| compound | symmetry | system | method | remark | result |
|---|---|---|---|---|---|
| NpTe | Fm-3m | - | DFT (LDA) | - | total magnetic moment per atom 2.18 Bohr magnetons per atom |
| Zn2InSb2 | Fmm2 | - | rMS-RPBEl | doubtful: it includes the strain energy of another functional's geometry | total-energy difference E − E_P-3m1 43.91 meV atom⁻¹ |
| ScAuIn5 | P4/mmm | - | DFT-HSE06 | - | density of states within about 0.2 eV of the Fermi energy 0.318 states/eV per atom |
| B2 NiTi | Pm-3m | pressurized to 16 GPa | vdW-DF-cx | - | density of states within about 0.2 eV of the Fermi energy 1.299 states/eV per atom; Fermi-surface average of v_F 3.660 10⁵ m/s |
| KGeP | R3m | - | PET-OMat-S (machine-learned potential) | - | frequency of the lowest Γ-point optical mode (negative values denote imaginary frequencies) 90.15 1/cm |
| La6CoSn2 | P-62m | (0001) plane strained biaxially by +0.75% | v2-sregTM | - | density of states within about 0.2 eV of the Fermi energy 1.376 states/eV per atom |
| Ni2AgAl3 | P3m1 | - | EAM (force field) | doubtful: it relaxed to a cell whose proportions differ from the given one's by over 8% | shear modulus (VRH average) 37.40 GPa; Hill Young's modulus E_H 100.2 GPa; elastic modulus C11 160.7 GPa; elastic modulus C12 79.27 GPa; elastic modulus C13 70.03 GPa; elastic modulus C33 174.0 GPa |
| LiH3O2 | C2/m | -1.5% biaxial strain in the (001) plane | rev-vdW-DF2 | - | strain energy E_s 0.820 meV atom⁻¹; mean in-plane normal stress in the tension-positive convention -0.868 GPa |
| CsZnP | P-6m2 | - | DFT-r2SCAN | - | shear modulus (VRH average) 25.64 GPa; Hill Young's modulus E_H 62.88 GPa; elastic modulus C11 99.70 GPa; elastic modulus C12 28.16 GPa; elastic modulus C13 9.00 GPa |
| CrAu2 | Pnma | - | MACE-MPA-0 (machine-learned potential) | not the ground state | enthalpy of formation 0.12 eV/atom |
| COTe | R3m | at 0.5 GPa | DFT-r2SCAN | - | CBM effective mass 1.07 mₑ |
| Sc3TaSn2 | P-3m1 | - | DFT-PBEsol | - | calculated energy gap 0.00 eV |
| Nb7Ru | Im-3m | ε_[001] = +3%, uniaxial | MACE-MPA-0 (machine-learned potential) | - | strain energy E_s 12.30 meV atom⁻¹; σ_uniaxial (tensile > 0) 7.416 GPa |
| FeNi7B4 | Cmm2 | - | PET-OMat-S (machine-learned potential) | without LO-TO splitting | highest-frequency Γ mode without LO–TO splitting 555 1/cm |
| YGa5AlN7 | R3m | cell parameters taken from YSc5AlN7 | DFT-r2SCAN | - | average nearest-neighbor distance 2.100 angstrom; avg. NN distance at the Ga site (6 neighbors) 2.254 angstrom |
| Rh5Cu2 | Immm | - | HSE12s | - | density of states within about 0.2 eV of the Fermi energy 0.727 states/eV per atom |
| C6N6O3 | P2_1 | (001) plane strained biaxially by +0.75% | HSE06+D3(BJ) | - | calculated E_g^dir 3.935 eV |
| Zr3Au2In | P4/mmm | - | MS2 | - | V/N 20.0 Å3/atom |
| PdPbF6 | R-3m | - | DFT-r2SCAN | without LO-TO splitting | highest-frequency Γ mode without LO–TO splitting 581 1/cm |
| In5Te6 | C2/m | - | DFT-r2SCAN | - | d_min(Te–first shell) 2.987 angstrom; distance from tellurium to the furthest atom in its first coordination sphere 3.105 angstrom |
| Y4PdAu2Zn | R-3m | cell parameters taken from Y4PdCu2Zn | r²SCAN+rVV10 | - | calculated energy gap 0.00 eV |
| CSi5 | P2/c | - | DFT-r2SCAN | - | V/N 16.3 Å3/atom |
| Au8Ag3 | C2/m | (001) plane strained biaxially by +3% | DFT (LDA) | doubtful: the k-mesh, or the interpolation on it, may be too coarse | density of states within about 0.4 eV of the Fermi energy 0.272 states/eV per atom |
| Mg3MnO4 | Pmmm | (010) plane strained biaxially by -1.6% | DFT-PBEsol | - | maximum local spin moment 4.304 Bohr magnetons; magnetocrystalline anisotropy energy (MAE, easy axis positive) 0.000 meV atom⁻¹; volumetric magnetocrystalline anisotropy K_mc (positive for easy axis, negative for easy plane) -0.006 MJ/m³; M_orb for the most magnetic atomic species -0.001 Bohr magnetons; strain energy E_s 5.083 meV atom⁻¹; mean in-plane normal stress in the tension-positive convention -5.217 GPa |
| Tl2PbBr4 | C2/m | - | DFT-HSE06 | - | d_min(Br–first shell) 3.001 angstrom; distance from bromine to the furthest atom in its first coordination sphere 3.700 angstrom |
| AgAlGeS4 | P1 | - | DFT-r2SCAN | - | enthalpy of formation -0.60 eV/atom |
| CoNiSi | P6_3/mmc | - | MACE-MPA-0 (machine-learned potential) | - | V/N 10.8 Å3/atom |
| Na2LiCa6N3Se3 | C2/m | +3% biaxial strain in (100), no Poisson relaxation | DFT-r2SCAN | - | average nearest-neighbor distance 2.459 angstrom; d_min(Na–first shell) 2.308 angstrom; distance from sodium to the furthest atom in its first coordination sphere 2.354 angstrom |
| ordered Cs0.5K0.5IO3 | Pm | - | LMBJ | - | calculated E_g^dir 4.027 eV |
| TiFe2Cd | P4/mmm | - | DFT-r2SCAN | doubtful | total magnetic moment per atom 0.94 Bohr magnetons per atom |
| Ga3AlN3P | Pm | - | PET-MAD-S 1.6 (machine-learned potential) | without LO-TO splitting | highest-frequency Γ mode without LO–TO splitting 655 1/cm |
| InGa3BAs5 | R3m | pressurized to 2 GPa | DFT-PBEsol | - | calculated energy gap 0.00 eV |